| compound | space group | case | method | remark | result |
|---|---|---|---|---|---|
| TiSi₃O₈ | No. 156 | - | DFT (PBE) | doubtful: it includes the strain energy of another functional's geometry | E_form -2.83 eV per atom |
| ordered PtGe₀.₃₇₅Si₀.₆₂₅ | No. 8 | - | DFT (r2SCAN) | - | electronic density of states near the Fermi level (within about 0.4 eV) 0.239 states/eV per atom |
| Ge4Si3C | R3m | Al substituting for Si (site 1 of 3), 1 in 12 | PET-OMAD-S (machine-learned potential) | - | substitution energy E_sub -1.22 eV |
| AlGa₃In₂P₆ | No. 1 | neutral Vac_In center (site 2 of 2), periodic cell with 24 atoms | PBE+D3 | - | theoretical max. energy gap near E_F 0.826 eV; theoretical E_LUMO − E_HOMO 0.000 eV |
| ordered W₀.₅Mo₀.₅SSe | No. 187 | Ga_W center, 1 out of 4 | PBE0 | doubtful | total spin moment per cell 0.500 μ_B; largest atomic spin magnetic moment 0.133 μ_B |
| AlIn₂P₂As | No. 8 | (0 1 0) surface plane, 8.2 Å thick | SCAN | - | theoretical smallest valence-to-conduction band gap at the same k-point 1.786 eV |
| PdNiBi2 | P-3m1 | (11-20) surface, 4.2 Å film | DFT (PBE) | - | work function φ 3.71 eV |
| SrAuSi3 | I4mm | neutral Si-on-Au antisite, 25-atom cell, from the pure elements | MACE-MPA-0 (machine-learned potential) | - | E_f 1.40 eV |